First-principles data

According to PET-OMat-S (machine-learned potential), Sr8IrRu3 (space group Pm-3m) has a Debye temperature from elastic constants of 179.3 K.
According to r2SCAN, B4As3P (space group Cm) has a volume of 13 A^3/atom.
According to HSE06, monoclinic ordered Sc3Al0.5Ga0.5Si2 (space group C2/m) (+0.8% biaxial strain in the (001) plane) has a volume of 19 A^3/atom.
At the r2SCAN level, ScInGaN3 (space group P3m1) (at 3 GPa) shows a lattice parameter a of 3.163 Å, a c of 7.643 Å, a ρ of 6.809 g/cm^3, an average nearest-neighbor distance of 2.205 Å, a minimum first-shell coordination distance d_min of Ga of 2.163 Å and a d_max from Ga to its first coordination shell of 2.170 Å.